Calculated properties

[RPBE ΔSCF on r2SCAN+rVV10 geometries] clean (111) surface of iridium, surface Ir atom (bonded to 9 Ir, and to O of the adsorbate; 0.1 Å above the adsorbate-free surface's top heavy atom) beside reacted MoOCl4 (split into Cl3MoO (on Ir) and Cl (on Ir)), θ = 0.98 nm⁻² (remark: its lab check passed, but had no case like this; other products may be lower): core-level Ir 4f7/2 binding energy (from the Fermi level, calibrated to one measured line) = 60.75 eV, core-level Ir 4f7/2 binding-energy shift (relative to the substrate's own line) = -0.06 eV